DFT results

Task: estimate the PET-OMat-S (machine-learned potential) result for Ac1 Bi2 Li2 Na1 in #164 (remark: without LO-TO splitting).
Answer: highest phonon wavenumber at q = 0 (without LO–TO splitting) 304 cm^-1

Q: What does PET-OMat-S (machine-learned potential) give for Cr1 F6 Nb1 in #123 (remark: without LO-TO splitting)?
A: The highest phonon wavenumber at q = 0 (without LO–TO splitting) is 577 cm^-1.